First-principles data

Formula	Case	Theory	Remark	Heat of solution relative to bulk Cu [eV]	Dissolution energy with respect to a free Cu atom [eV]
an extra Cu atom in amorphous Y2Si2O7	charge 0, mean over cells' lowest sites	r²SCAN+rVV10 on r²SCAN geometries	not checked against measurements; a learned potential made the glass	2.72	-1.41